DFT results

Cu–Ta alloy (Ta content: 0.09%, crystallite size: 40 nm, grain boundary type: Σ5(100) twist) by PBE segregation energy in McLean's isotherm => in-grain solute concentration c_g 0.002 at%
polycrystal of Al + 0.15% Ca with 120 nm grains separated by Σ5(310) boundaries by PBE segregation energy in McLean's isotherm => in-grain solute concentration c_g 0.044 at%
polycrystal of Cu + 0.105% B with 120 nm grains separated by Σ5(310) boundaries by VASP (PBEsol) with Borisov's relation => in-grain solute concentration c_g 0.011 at%, segregation energy (E_segr) -1.49 eV
polycrystal of Cu + 0.14% Zr with 120 nm grains separated by Σ5(310) boundaries by VASP (PBEsol) with Borisov's relation => in-grain solute concentration c_g 0.046 at%, segregation energy (E_segr) -1.75 eV
polycrystal of Cu + 0.24% In with 40 nm grains separated by Σ5(310) boundaries by PBE segregation energy in McLean's isotherm => in-grain solute concentration c_g 0.000 at%
polycrystal of Cu + 0.5% Zr with 30 nm grains separated by Σ5(310) boundaries by PBE segregation energy in McLean's isotherm => in-grain solute concentration c_g 0.117 at%
polycrystal of Al + 0.3% Y with 120 nm grains separated by Σ5(310) boundaries by VASP (PBEsol) with Borisov's relation => in-grain solute concentration c_g 0.194 at%, segregation energy (E_segr) -1.34 eV, log10 TTF (hours) 3.61
polycrystal of Cu + 0.3% Sb with 40 nm grains separated by Σ5(310) boundaries by PBE segregation energy in McLean's isotherm => in-grain solute concentration c_g 0.014 at%
polycrystal of Al + 0.3% Ca with 200 nm grains separated by Σ5(310) boundaries by our DFT code (PBE) with saddles => in-grain solute concentration c_g 0.236 at%, segregation energy (E_segr) -1.43 eV, log10 TTF (hours) 3.53
Cu with 0.2% Ta, 200 nm grains and Σ5(100) twist boundaries by our DFT code (PBE) with saddles => in-grain solute concentration c_g 0.165 at%, segregation energy (E_segr) -0.570 eV, log10 TTF (hours) 4.13
polycrystal of Cu + 0.1% Zr with 130 nm grains separated by Σ5(310) boundaries by PBE segregation energy in McLean's isotherm => in-grain solute concentration c_g 0.012 at%
polycrystal of Al + 0.155% Y with 120 nm grains separated by Σ5(310) boundaries by PBE segregation energy in McLean's isotherm => in-grain solute concentration c_g 0.049 at%
Cu with 0.41% Zr, 30 nm grains and Σ5(310) boundaries by PBE segregation energy in McLean's isotherm => in-grain solute concentration c_g 0.027 at%
Cu–Hf alloy (Hf content: 0.15%, crystallite size: 60 nm, grain boundary type: Σ5(100) twist) by PBE segregation energy in McLean's isotherm => in-grain solute concentration c_g 0.029 at%